Calculated properties

Within r²SCAN+rVV10, BiLaSe₃ in P2₁/m (remark: without LO-TO splitting) is found to have a highest zone-center phonon frequency of 188 cm-1.

Within r²SCAN+rVV10 and r²SCAN, BiMgSr₂Sb in Cmc2₁ (remark: signs depend on the cell's orientation) is found to have a piezoelectric strain coefficient (d15) of -1.2 pC/N, a piezoelectric strain coefficient (d24) of -10.4 pC/N, a piezoelectric strain coefficient (d31) of -5.3 pC/N, a piezoelectric strain coefficient (d32) of -20.7 pC/N and a piezoelectric strain coefficient (d33) of 40.8 pC/N.

ordered HgSe₀.₈S₀.₂ in R3m was studied in r²SCAN + SOC (remark: The undoped crystal's own electrons and holes change the coefficient by 10 μV/K or more up to 10¹⁹ per cm³ at 300 K, up to 10²⁰ at 600 K and up to 10²⁰ at 900 K, and the second set's often at heavier doping and lower temperature too. Those values, of which some even have their sign reversed, hang on the overlap, and on giving electrons and holes the same relaxation time. r2SCAN can close a real gap. HSE06 gives these bands no gap), where its undoped Seebeck coefficient (300 K) equals -68 μV/K, its undoped Seebeck coefficient (600 K) equals -67 μV/K and its undoped Seebeck coefficient (900 K) equals -60 μV/K.

Within DFT-r2SCAN, MoZnO₄ in C2/m (remark: has imaginary modes) is found to have a most imaginary phonon frequency of -40 cm-1, a highest phonon frequency of 1013 cm-1 and a highest longitudinal phonon frequency at gamma of 1012 cm-1.